Computed values

formula & case & theory & remark & ΔE_ads (negative for stable adsorption) [eV] & adsorption energy penalty vs. the clean surface (positive = weaker binding) [eV] \\
\hline
chd adsorbed on Ru(0001) precovered with 11.8 H per nm² & 1.02 nm² cell, chd: 1,3-cyclohexadiene & r2SCAN+rVV10//rev-vdW-DF2 & the same calculation in rev-vdW-DF2 missed its lab check on clean surfaces & -2.04 & 0.85 \\